Simulation summary

formula & case & method & remark & result \\
\hline
heavily tungsten-doped SnO$_{2}$ (P42/mnm) with 2.08% tin-site substitution (5.7×10²⁰ cm⁻³) & non-SOC calculation, ordered array of neutral impurities, host at its undoped r2SCAN lattice constants & DFT-r2SCAN & not checked against measurements & theoretical average majority-spin in-gap impurity band energy relative to the VBM 1.52 eV; theoretical E$_{bottom}$(in-gap impurity band, majority spin) − E$_{V}$ 1.52 eV; theoretical in-gap impurity band (IB) upper edge for majority spin (VBM = 0) 1.53 eV; in-gap impurity band filling (majority spin) 100 %; percentage tungsten character of the dopant-induced in-gap band in the majority spin channel 70 %; contribution of the atoms neighboring W to the majority-spin in-gap impurity band 8 % \\
GaN:Ge (P6_3mc, N_Ge = 9.2×10²⁰ cm⁻³, substitutional on 2.08% of the N sublattice) & non-SOC calculation, ordered array of neutral impurities, host at its undoped r2SCAN lattice constants & TASK on r²SCAN geometries & not checked against measurements; the valence band edge is ill-defined & theoretical average majority-spin in-gap impurity band energy relative to the VBM 0.72 eV; theoretical E$_{bottom}$(in-gap impurity band, majority spin) − E$_{V}$ 0.62 eV; theoretical in-gap impurity band (IB) upper edge for majority spin (VBM = 0) 0.79 eV; in-gap impurity band filling (majority spin) 100 %; percentage germanium character of the dopant-induced in-gap band in the majority spin channel 29 %; contribution of the atoms neighboring Ge to the majority-spin in-gap impurity band 22 % \\
C2/m β-Ga$_{2}$O$_{3}$ with 2.5% Nb substitution on the Ga sublattice (9.5×10²⁰ dopants/cm³) & r2SCAN cell dimensions of the dopant-free crystal, periodic neutral dopants on 6-coordinate sites with O ligands, local point group m, spin-orbit effects excluded & LAK on r²SCAN geometries & not checked against measurements; dopant states pin the Fermi level, so the carrier count is an estimate & theoretical average majority-spin in-gap impurity band energy relative to the VBM 3.07 eV; theoretical E$_{bottom}$(in-gap impurity band, majority spin) − E$_{V}$ 3.06 eV; theoretical in-gap impurity band (IB) upper edge for majority spin (VBM = 0) 3.07 eV; in-gap impurity band filling (majority spin) 100 %; percentage niobium character of the dopant-induced in-gap band in the majority spin channel 80 %; contribution of the atoms neighboring Nb to the majority-spin in-gap impurity band 9 % \\
InP:Ge (F-43m, [Ge] = 1.2×10²¹ cm⁻³, 6.25% of the In sublattice) & periodic dopant array, charge state q = 0, cell fixed to the undoped r2SCAN+rVV10 lattice, no SOC & TASK on r²SCAN geometries & not checked against measurements; its carriers are neither clearly free nor bound & theoretical average majority-spin in-gap impurity band energy relative to the VBM 1.84 eV; theoretical E$_{bottom}$(in-gap impurity band, majority spin) − E$_{V}$ 1.36 eV; theoretical in-gap impurity band (IB) upper edge for majority spin (VBM = 0) 1.96 eV; in-gap impurity band filling (majority spin) 91 %; percentage germanium character of the dopant-induced in-gap band in the majority spin channel 25 %; contribution of the atoms neighboring Ge to the majority-spin in-gap impurity band 41 % \\
S-site-doped 2H-WS$_{2}$ (P63/mmc) with an atomic ratio Cl/(S + Cl) of 2.08% (7.7×10²⁰ cm⁻³) & ordered uncharged dopants in a bulk layered crystal, r2SCAN+rVV10-optimized lattice of the undoped material, spin-orbit effects ignored & TASK on r²SCAN+rVV10 geometries & not checked against measurements; its carriers are neither clearly free nor bound & theoretical average majority-spin in-gap impurity band energy relative to the VBM 1.35 eV; theoretical E$_{bottom}$(in-gap impurity band, majority spin) − E$_{V}$ 1.09 eV; theoretical in-gap impurity band (IB) upper edge for majority spin (VBM = 0) 1.46 eV; in-gap impurity band filling (majority spin) 43 %; percentage chlorine character of the dopant-induced in-gap band in the majority spin channel 8 %; contribution of the atoms neighboring Cl to the majority-spin in-gap impurity band 55 % \\
InP (F-43m) with C on 6.25% of the In sites (1.2×10²¹ cm⁻³) & periodic array of neutral dopants, at the undoped r2SCAN+rVV10 lattice, site symmetry 3m, no spin-orbit coupling & DFT-r2SCAN & not checked against measurements; another form is close in energy, and other methods may prefer it & theoretical average majority-spin in-gap impurity band energy relative to the VBM 0.33 eV; theoretical E$_{bottom}$(in-gap impurity band, majority spin) − E$_{V}$ 0.16 eV; theoretical in-gap impurity band (IB) upper edge for majority spin (VBM = 0) 0.44 eV; in-gap impurity band filling (majority spin) 100 %; percentage carbon character of the dopant-induced in-gap band in the majority spin channel 24 %; contribution of the atoms neighboring C to the majority-spin in-gap impurity band 24 % \\
4H-SiC (P63mc) with B on 1.56% of the C sites (7.6×10²⁰ cm⁻³) & periodic array of neutral dopants, site beside 4 Si (quasi-cubic), at the undoped r2SCAN lattice, site symmetry 3m, no spin-orbit coupling & DFT-r2SCAN & not checked against measurements; another form is close in energy, and other methods may prefer it; its carriers are neither clearly free nor bound; the valence band edge is ill-defined & theoretical average majority-spin in-gap impurity band energy relative to the VBM 0.09 eV; theoretical E$_{bottom}$(in-gap impurity band, majority spin) − E$_{V}$ -0.01 eV; theoretical in-gap impurity band (IB) upper edge for majority spin (VBM = 0) 0.22 eV; in-gap impurity band filling (majority spin) 66 %; percentage boron character of the dopant-induced in-gap band in the majority spin channel 15 %; contribution of the atoms neighboring B to the majority-spin in-gap impurity band 14 % \\
SnO2 (P42/mnm) with Bi on 4.17% of the Sn sites (1.1×10²¹ cm⁻³) & periodic array of neutral dopants, at the undoped r2SCAN lattice, no spin-orbit coupling & HSE06 on r²SCAN geometries & not checked against measurements & theoretical average majority-spin in-gap impurity band energy relative to the VBM 1.84 eV; theoretical E$_{bottom}$(in-gap impurity band, majority spin) − E$_{V}$ 1.52 eV; theoretical in-gap impurity band (IB) upper edge for majority spin (VBM = 0) 1.93 eV; in-gap impurity band filling (majority spin) 100 %; percentage bismuth character of the dopant-induced in-gap band in the majority spin channel 33 %; contribution of the atoms neighboring Bi to the majority-spin in-gap impurity band 47 % \\
diamond (Fd-3m) with N on 0.781% of the C sites (1.4×10²¹ cm⁻³) & periodic array of neutral dopants, at the undoped r2SCAN lattice, site symmetry 3m, no spin-orbit coupling & DFT-r2SCAN & not checked against measurements & theoretical average majority-spin in-gap impurity band energy relative to the VBM 2.28 eV; theoretical E$_{bottom}$(in-gap impurity band, majority spin) − E$_{V}$ 2.02 eV; theoretical in-gap impurity band (IB) upper edge for majority spin (VBM = 0) 2.44 eV; in-gap impurity band filling (majority spin) 100 %; percentage nitrogen character of the dopant-induced in-gap band in the majority spin channel 27 %; contribution of the atoms neighboring N to the majority-spin in-gap impurity band 47 % \\
GaN:Si (P6_3mc, N_Si = 6.1×10²⁰ cm⁻³, substitutional on 1.39% of the N sublattice) & non-SOC calculation, ordered array of neutral impurities, host at its undoped r2SCAN lattice constants & LAK on r²SCAN geometries & not checked against measurements; the valence band edge is ill-defined & theoretical average majority-spin in-gap impurity band energy relative to the VBM 0.58 eV; theoretical E$_{bottom}$(in-gap impurity band, majority spin) − E$_{V}$ 0.49 eV; theoretical in-gap impurity band (IB) upper edge for majority spin (VBM = 0) 0.65 eV; in-gap impurity band filling (majority spin) 100 %; percentage silicon character of the dopant-induced in-gap band in the majority spin channel 22 %; contribution of the atoms neighboring Si to the majority-spin in-gap impurity band 25 % \\
tungsten-doped R3m InGaZnO$_{4}$ with a dopant concentration of 1.4×10²¹ cm⁻³ (11.1% of the zinc sites) & Ga/Zn layer-ordered crystal, periodic neutral dopants on C$_{s}$ sites, pristine r2SCAN cell, no SOC & HSE06 on r²SCAN geometries & not checked against measurements & theoretical average majority-spin in-gap impurity band energy relative to the VBM 2.63 eV; theoretical E$_{bottom}$(in-gap impurity band, majority spin) − E$_{V}$ 2.60 eV; theoretical in-gap impurity band (IB) upper edge for majority spin (VBM = 0) 2.66 eV; in-gap impurity band filling (majority spin) 100 %; percentage tungsten character of the dopant-induced in-gap band in the majority spin channel 71 %; contribution of the atoms neighboring W to the majority-spin in-gap impurity band 17 % \\
N-doped 3C-SiC (F-43m) with 6.25% of the Si sites substituted (3.0×10²¹ cm⁻³) & non-SOC calculation, ordered array of charge-neutral dopants, undoped r2SCAN cell parameters, dopant point group 3m & TASK on r²SCAN geometries & not checked against measurements; the valence band edge is ill-defined & theoretical average majority-spin in-gap impurity band energy relative to the VBM 1.14 eV; theoretical E$_{bottom}$(in-gap impurity band, majority spin) − E$_{V}$ 0.74 eV; theoretical in-gap impurity band (IB) upper edge for majority spin (VBM = 0) 1.41 eV; in-gap impurity band filling (majority spin) 100 %; percentage nitrogen character of the dopant-induced in-gap band in the majority spin channel 34 %; contribution of the atoms neighboring N to the majority-spin in-gap impurity band 34 % \\
ZnO:Mo (P63mc, [Mo] = 2.6×10²¹ cm⁻³, 6.25% of Zn sites) & non-SOC calculation, ordered array of neutral impurities, host at its undoped r2SCAN lattice constants & TASK on r²SCAN geometries & not checked against measurements; dopant states pin the Fermi level, so the carrier count is an estimate & theoretical average majority-spin in-gap impurity band energy relative to the VBM 1.79 eV; theoretical E$_{bottom}$(in-gap impurity band, majority spin) − E$_{V}$ 1.70 eV; theoretical in-gap impurity band (IB) upper edge for majority spin (VBM = 0) 1.90 eV; in-gap impurity band filling (majority spin) 100 %; percentage molybdenum character of the dopant-induced in-gap band in the majority spin channel 75 %; contribution of the atoms neighboring Mo to the majority-spin in-gap impurity band 16 % \\
2H-WSe2 (P63/mmc) with Re on 4.17% of the W sites (6.7×10²⁰ cm⁻³) & bulk layered crystal, periodic array of neutral dopants, at the undoped r2SCAN+rVV10 lattice, site symmetry mm2, no spin-orbit coupling & r²SCAN on r²SCAN+rVV10 geometries & not checked against measurements; another form is close in energy, and other methods may prefer it & theoretical average majority-spin in-gap impurity band energy relative to the VBM 0.86 eV; theoretical E$_{bottom}$(in-gap impurity band, majority spin) − E$_{V}$ 0.65 eV; theoretical in-gap impurity band (IB) upper edge for majority spin (VBM = 0) 0.96 eV; in-gap impurity band filling (majority spin) 97 %; percentage rhenium character of the dopant-induced in-gap band in the majority spin channel 32 %; contribution of the atoms neighboring Re to the majority-spin in-gap impurity band 14 % \\
P-site-doped InP (F-43m) with 3.1×10²⁰ Ge atoms per cm³ (1.56% of that sublattice) & periodic dopant array, charge state q = 0, cell fixed to the undoped r2SCAN+rVV10 lattice, no SOC & LAK on r²SCAN geometries & not checked against measurements; its carriers are neither clearly free nor bound; the valence band edge is ill-defined & theoretical average majority-spin in-gap impurity band energy relative to the VBM 0.07 eV; theoretical E$_{bottom}$(in-gap impurity band, majority spin) − E$_{V}$ 0.03 eV; theoretical in-gap impurity band (IB) upper edge for majority spin (VBM = 0) 0.15 eV; in-gap impurity band filling (majority spin) 75 %; percentage germanium character of the dopant-induced in-gap band in the majority spin channel 14 %; contribution of the atoms neighboring Ge to the majority-spin in-gap impurity band 14 % \\
1.0×10²¹ cm⁻³ Bi-doped SiC (polytype 4H, P63mc, Si-site dopant fraction 2.08%) & ordered array of neutral impurities on quasi-cubic (k) sites, 4 nearest-neighbor C, pure host's r2SCAN lattice, local symmetry 3m, spin-orbit coupling neglected & HSE06 on r²SCAN geometries & not checked against measurements; another form is close in energy, and other methods may prefer it & theoretical average majority-spin in-gap impurity band energy relative to the VBM 2.89 eV; theoretical E$_{bottom}$(in-gap impurity band, majority spin) − E$_{V}$ 2.39 eV; theoretical in-gap impurity band (IB) upper edge for majority spin (VBM = 0) 2.98 eV; in-gap impurity band filling (majority spin) 79 %; percentage bismuth character of the dopant-induced in-gap band in the majority spin channel 32 %; contribution of the atoms neighboring Bi to the majority-spin in-gap impurity band 39 % \\